DFT results

Crystal, Case, Functional, Remark, Result
Ge(001) with an overlayer of GeO2 (model 2), Ge atom (bonded to 3 Ge at 2.55 to 2.64 Å; 0.0 Å from the defect's centre; 0.3 Å into the amorphous GeO2 from the interface) at a Ge dangling bond (backed by three Ge) (charge -1; 0.3 Å into the amorphous GeO2 from the interface) in a stack, PBEsol ΔSCF on HSE06 geometries, atoms' shifts narrowly missed their lab check; one small model of the interface, "Ge 2p CLS vs. the same atom with the defect absent -0.82 eV; Ge 2p ΔBE, initial-state part (with defect minus without, same atom) -0.83 eV; final-state contribution to the Ge 2p core-level shift relative to the same atom without the defect 0.01 eV"
Si0.5Ge0.5 grown pseudomorphically on Si(001), Ge atom (bonded to 2 Si at 2.41 to 2.53 Å and 1 Ge at 2.45 Å; 2.1 Å from the defect's centre; 6.3 Å into the Si0.5Ge0.5 from the interface) at a Ge vacancy (charge 0; 7.8 Å into the Si0.5Ge0.5 from the interface) in a stack, r²SCAN ΔSCF on HSE06 geometries, atoms' shifts narrowly missed their lab check; one small model of the interface, shift in the germanium 2p core-electron binding energy from its mean inside the pristine Si0.5Ge0.5 -0.24 eV